SrRuRhGe2 (space group I-4m2) was studied in r2SCAN, where its CIE L* equals 72, its CIE 1976 a* coordinate equals 4, its b* (CIELAB color) equals 0.00 and its C* (CIELAB color) equals 4.
Within r2SCAN, Ca2AuZn3 (space group Fmmm) is found to have a CIE L* of 84, a CIE 1976 a* coordinate of 2, a b* (CIELAB color) of 0.00 and a C* (CIELAB color) of 2.
La2Y2CSb2 (space group I4/mmm) was studied in r²SCAN+rVV10, where its CIE L* equals 65, its CIE 1976 a* coordinate equals -2, its b* (CIELAB color) equals -4 and its C* (CIELAB color) equals 4.
Within r2SCAN, Pd2NiSi (space group Cmcm) is found to have a CIE L* of 79, a CIE 1976 a* coordinate of 0.00, a b* (CIELAB color) of 6 and a C* (CIELAB color) of 6.
Within r²SCAN+rVV10, SrCaCuSb2 (space group Cmc21) is found to have a CIE L* of 60, a CIE 1976 a* coordinate of -5, a b* (CIELAB color) of -10 and a C* (CIELAB color) of 11.
Within r2SCAN, MgZrSb (space group P4/nmm) is found to have a CIE L* of 73, a CIE 1976 a* coordinate of 0.00, a b* (CIELAB color) of -5 and a C* (CIELAB color) of 5.
Pd5InAs (space group P4/mmm) was studied in r2SCAN, where its CIE L* equals 85, its CIE 1976 a* coordinate equals -3, its b* (CIELAB color) equals 6 and its C* (CIELAB color) equals 6.
NdIrGe2 (space group Immm) was studied in r2SCAN, where its CIE L* equals 71, its CIE 1976 a* coordinate equals 1, its b* (CIELAB color) equals -1 and its C* (CIELAB color) equals 2.
Within r2SCAN, YPdPtAl (space group P63mc) is found to have a CIE L* of 76, a CIE 1976 a* coordinate of 11, a b* (CIELAB color) of 13 and a C* (CIELAB color) of 16.
Hf2Ti3C4 (space group C2/m) was studied in r2SCAN, where its CIE L* equals 72, its CIE 1976 a* coordinate equals 2, its b* (CIELAB color) equals -1 and its C* (CIELAB color) equals 2.
Within r2SCAN, Mg14GaSb (space group Amm2) is found to have a CIE L* of 94, a CIE 1976 a* coordinate of 0.00, a b* (CIELAB color) of 0.00 and a C* (CIELAB color) of 0.00.
MgHfB4 (space group P6/mmm) was studied in r2SCAN, where its CIE L* equals 66, its CIE 1976 a* coordinate equals 3, its b* (CIELAB color) equals 0.00 and its C* (CIELAB color) equals 3.
Ti2AgN (space group Cmcm) was studied in r2SCAN, where its CIE L* equals 78, its CIE 1976 a* coordinate equals -1, its b* (CIELAB color) equals 3 and its C* (CIELAB color) equals 3.
Sc4SiTe2Se (space group P2/m) was studied in r2SCAN, where its CIE L* equals 66, its CIE 1976 a* coordinate equals 3, its b* (CIELAB color) equals 6 and its C* (CIELAB color) equals 7.
Sc2Pt3 (space group Fdd2) was studied in r2SCAN, where its CIE L* equals 79, its CIE 1976 a* coordinate equals -1, its b* (CIELAB color) equals 1 and its C* (CIELAB color) equals 1.
CaMgIn5 (space group P4/mmm) was studied in r2SCAN, where its CIE L* equals 91, its CIE 1976 a* coordinate equals 1, its b* (CIELAB color) equals 3 and its C* (CIELAB color) equals 3.